{"formula": "LaZrCo2", "sg": "P4/mmm", "xc": "GGA-PBEsol", "lowest Γ-point phonon frequency excluding acoustic modes (imaginary reported as negative) [1/cm]": 49.87}
{"formula": "CrMoSi3C5", "sg": "R3m", "xc": "HSE06 hybrid DFT", "formation energy per atom [eV atom⁻¹]": 0.2}